First-principles data

Ca2Ir3CuSn4 [P-4m2] | r2SCAN | absorption of a small sphere in water (400 to 700 nm): 27 μm²/μm³ | absorption of a small sphere in water (700 to 1350 nm): 4.8 μm²/μm³
rhombohedral BiIn4Sn2 [No. 166] | r2SCAN | states at the Fermi level: 0.45 per eV per atom
MgZr4Au5 [P4/mmm] | r2SCAN | energy of formation: -0.55 eV/atom
rhombohedral AsHgSb [No. 160] | r2SCAN+rVV10 | field gradient Vzz (Sb): -11.4 ×10²¹ V/m² | field gradient's asymmetry (Sb): 0.00 | quadrupole coupling size (Sb): 150 MHz | highest NQR line (Sb): 45.0 MHz | field gradient Vzz (As): -2.12 ×10²¹ V/m² | field gradient's asymmetry (As): 0.00